[LAK on r2SCAN geometries] amorphous InGaZnO4 with a low mass density of 4.75 g cm⁻³, O atom (bonded to 1 Ga and 2 Zn; 3.64 Å from the defect) at interstitial H (charge -1; as a hydroxyl; nearest metals Zn at 2.5 Å, In at 2.9 Å, Ga at 3.3 Å, Ga at 3.4 Å and Zn at 3.6 Å) (remark: such values missed their lab check; a learned potential made the glass; it may ionize in a larger cell; metals trap two of the electrons, and in HSE06 such forms are almost never as stable as charge +1): C_Q(¹⁷O) = 5.18 MHz